Calculated properties

monoclinic Ba1 In4 (C2/m)
functional: r2SCAN
intraband plasma frequency: 3.60 eV
root mean square (RMS) electron velocity on the Fermi surface: 7.34 ×10⁵ m/s
ρλ: 29.7 ×10⁻¹⁶ Ω m²
lowest Drude plasma frequency: 2.63 eV
Drude plasma energy (maximum over directions): 4.12 eV
ρλ along the most favorable axis: 23.1 ×10⁻¹⁶ Ω m²

tetragonal Mg2 Pt9 Ti1 (P4/mmm)
functional: r2SCAN
Fermi-level DOS including spin-orbit effects: 0.78 per eV per atom
E$_{coh}$ with spin-orbit coupling: 5.26 eV per atom

orthorhombic O2 Sb1 (Pnna)
functional: HSE06
calculated band gap: 3.3 eV
experiment: O2 Sb1 (phase not stated): optical gap = 2.95 eV (UV spectroscopy)

orthorhombic Mo1 Ru6 Sc5 (Immm)
functional: r2SCAN
interband imaginary permittivity ε″ at 3 eV: 19
interband imaginary permittivity ε″ at 5 eV: 15

monoclinic Ag1 Cl6 Os1 Tl1 (C2)
functional: r²SCAN+rVV10
Curie–Weiss temperature: -74 K

Ca2RhIrSi2 (Ibam)
functional: r2SCAN
CIE L*: 76
color coordinate a*: -4
b* value: 12
metric chroma C*$_{ab}$: 13

cubic H1 K3 Te1 (Pm$\bar{3}$m)
functional: r²SCAN+rVV10 shifted to the HSE06 gap
direct absorption onset at α = 10 μm⁻¹: 4.19 eV
direct-transition absorption coefficient α(589 nm): 0.00 per μm
theoretical maximum power conversion efficiency of a 0.5 μm thick solar cell from direct absorption: 0.0 %

orthorhombic As1 Ba2 Bi1 Mg1 (Cmc2$_{1}$)
functional: r²SCAN shifted to the HSE06 gap with spin–orbit coupling
calculated absorption onset relative to the band gap: 0.16 eV
direct absorption onset at α = 10 μm⁻¹: 1.81 eV
direct-transition absorption coefficient α(589 nm): 20 per μm
theoretical maximum power conversion efficiency of a 0.5 μm thick solar cell from direct absorption: 16.2 %

RbSr2AtO6 (R-3)
functional: r²SCAN shifted to the HSE06 gap
index of refraction at 589 nm for light polarized perpendicular to the c-axis: 1.85
refractive index along the c axis at 589 nm: 1.88

orthorhombic Ag1 C1 Ti3 (Cmcm)
functional: r2SCAN
average Bader volume per Ti atom: 11.4 Å3
average Bader volume per Ag atom: 25.5 Å3
average Bader volume per C atom: 14.0 Å3

triclinic Ag2 F8 Rb1 Zn1 (P$\bar{1}$)
functional: r2SCAN
atomic volume: 16 Å^3/atom

tetragonal Ag4 Ga4 In1 (P4$_{2}$/nmc)
functional: r2SCAN
interband imaginary permittivity ε″ at 0.5 eV: 108
interband imaginary permittivity ε″ at 0.75 eV: 77
interband imaginary permittivity ε″ at 1 eV: 47
interband imaginary permittivity ε″ at 1.25 eV: 37
interband imaginary permittivity ε″ at 1.5 eV: 35
interband imaginary permittivity ε″ at 2 eV: 24

orthorhombic Ir3 Ni3 Ti2 (Pmmm)
functional: r2SCAN
magnetization: 0.10 T
Fermi-level spin polarization: -16 %

orthorhombic Al3 In8 Sr3 (Immm)
functional: r2SCAN
average Bader volume per Sr atom: 20.6 Å3
average Bader volume per In atom: 30.1 Å3
average Bader volume per Al atom: 21.9 Å3

monoclinic Ba5 S6 Sc1 (C2/m)
functional: r²SCAN+rVV10
intraband plasma frequency: 2.17 eV
root mean square (RMS) electron velocity on the Fermi surface: 4.71 ×10⁵ m/s
ρλ: 50.9 ×10⁻¹⁶ Ω m²
lowest Drude plasma frequency: 1.87 eV
Drude plasma energy (maximum over directions): 2.59 eV
ρλ along the most favorable axis: 37.6 ×10⁻¹⁶ Ω m²

trigonal Au3 In3 Pd1 Sn3 (P3m1)
functional: r2SCAN
Pd 4d partial density of states at the Fermi level per eV per Pd atom: 0.19
Au 5d partial density of states at the Fermi level per eV per Au atom: 0.098
In 5s partial density of states at the Fermi level per eV per In atom: 0.12
In 5p partial density of states at the Fermi level per eV per In atom: 0.28
Sn 5s partial density of states at the Fermi level per eV per Sn atom: 0.11
Sn 5p partial density of states at the Fermi level per eV per Sn atom: 0.36